Calculated properties

When the reaction O-H* + HfCpCl3 → O-Hf(C5H5)Cl2* + HCl (HfCpCl3 = trichloro(cyclopentadienyl)hafnium) at a full inhibitor layer of bis(dimethylamino)dimethylsilane (bound by SiMe2(NMe2)2 + H* → SiC4H12N* + C2H7N; 2.1 per nm²) on amorphous SiO2 with 4.1 OH/nm² (in-plane cell area 1.45 nm², pressure of the gas 10 Pa) is calculated with transition-state theory on r2SCAN+rVV10 (remark: not checked against measurements; one patch of a glass that a learned potential made; the slab has a lower form; with estimated vibrations), the base-10 logarithm of the per-site net rate in s⁻¹ at 150 °C, assuming no competing reactions is -5.8, the base-10 logarithm of the per-site net rate in s⁻¹ at 250 °C, assuming no competing reactions is -5.2 and the base-10 logarithm of the per-site net rate in s⁻¹ at 350 °C, assuming no competing reactions is -4.8.